DFT results

1. NASICON-type PbTi4P6O24: HSE calculated VBM–CBM gap 4.55 eV
2. Al22Mg7O40 (#8): HSE calculated VBM–CBM gap 4.71 eV